| compound | symmetry | functional | number of 4d electrons per yttrium atom in filled states | centre of gravity of the occupied Y 4d states with respect to the Fermi energy [eV] | number of 5d electrons per iridium atom in filled states | centre of gravity of the occupied Ir 5d states with respect to the Fermi energy [eV] | number of 5s electrons per indium atom in filled states | centre of gravity of the occupied In 5s states with respect to the Fermi energy [eV] |
|---|---|---|---|---|---|---|---|---|
| yttrium iridium indium silicide (Y2Ir4InSi3) | #115 | DFT (r2SCAN) | 2.0 | -2.94 | 8.1 | -3.22 | 1.1 | -6.83 |